DFT results

Within r2SCAN+U, MoO6Zr2 (P-1, no. 2) is found to have an energy gain of the lowest magnetic state found (collinear or noncollinear) over the trial's own order of 0.0 meV per magnetic atom, a noncollinear stabilization energy with the crystal structure held fixed of 0.0 meV per magnetic atom, an E(lowest collinear) − E(noncollinear) of 0.0 meV per magnetic atom, an energy lowering from the most stable planar or collinear to a non-coplanar spin structure of 0.0 meV per magnetic atom, a ΔE = E(FM) − E(lowest order, noncollinear included) of 0.0 meV per magnetic atom and a μ₀M (noncollinearity allowed) of 0.23 T. Within r2SCAN+U, iron(II) molybdate (Cmmm, no. 65) is found to have an energy gain of the lowest magnetic state found (collinear or noncollinear) over the trial's own order of 0.0 meV per magnetic atom, a noncollinear stabilization energy with the crystal structure held fixed of 0.0 meV per magnetic atom, an E(lowest collinear) − E(noncollinear) of 0.0 meV per magnetic atom, an energy lowering from the most stable planar or collinear to a non-coplanar spin structure of 0.0 meV per magnetic atom, a ΔE = E(FM) − E(lowest order, noncollinear included) of 80 meV per magnetic atom and a μ₀M (noncollinearity allowed) of 0.00 T. Within r2SCAN+U, AlCu3LaO12Tc3 (R-3, no. 148) is found to have an energy gain of the lowest magnetic state found (collinear or noncollinear) over the trial's own order of 16.2 meV per magnetic atom, a noncollinear stabilization energy with the crystal structure held fixed of 18.1 meV per magnetic atom, a ∠(S_i, S_j) for the closest spins that are neither parallel nor antiparallel of 125 °, an E(lowest collinear) − E(noncollinear) of 16.2 meV per magnetic atom, an energy lowering from the most stable planar or collinear to a non-coplanar spin structure of 0.0 meV per magnetic atom and a ΔE = E(FM) − E(lowest order, noncollinear included) of 173 meV per magnetic atom. Fe3PS6 (Cm, no. 8) was studied in r2SCAN+rVV10, where its energy gain of the lowest magnetic state found (collinear or noncollinear) over the trial's own order equals 28.4 meV per magnetic atom, its noncollinear stabilization energy with the crystal structure held fixed equals 12.7 meV per magnetic atom, its ∠(S_i, S_j) for the closest spins that are neither parallel nor antiparallel equals 121 °, its E(lowest collinear) − E(noncollinear) equals 28.4 meV per magnetic atom, its energy lowering from the most stable planar or collinear to a non-coplanar spin structure equals 0.0 meV per magnetic atom and its μ₀M (noncollinearity allowed) equals 0.00 T.